Calculated properties

DFT-PBEsol run on RbNbS3 (110) (Cmc21), t_film = 12.2 Å finished: VBM depth below vacuum = 4.56 eV
SevenNet-0 (machine-learned potential) run on PuPt2 (Fd-3m), neutral V_Pu, 24-atom cell, Pt-rich growth conditions finished: defect formation energy = -3.11 eV
DFT-r2SCAN run on M-yttrium tantalate (C2/c), Te_Ta, sublattice concentration 1/4 (remark: doubtful) finished: energy of substitution = 8.34 eV
DFT-r2SCAN run on HfCrAl6 (P4/mmm), neutral Cr_Hf, pure-element reservoirs, 32-atom supercell finished: defect formation energy = 1.71 eV
DFT-HSE06 run on CsCrVCl6 (11-20) (P312), t_film = 6.2 Å finished: net magnetization = 0.67 μ_B/atom
DFT-r2SCAN run on RbSnInCl6 (11-20) (P312), t_film = 10.6 Å finished: γ_surf = 0.09 J/m^2
DFT-r2SCAN run on Mn2Fe3Pt3Ni8 (Pm), Mo substituting for Mn (next to 1 Fe, 1 Mn, 8 Ni and 2 Pt), 1 in 4 finished: density of states within about 0.4 eV of the Fermi energy = 0.688 states/eV per atom, spin polarization around the Fermi energy = -35.78 %, cell spin magnetic moment = 41.71 μB, highest spin moment of any atom = 3.877 μB
HSE12s run on HfZrSn (Pnma) finished: density of states within about 0.4 eV of the Fermi energy = 0.656 states/eV per atom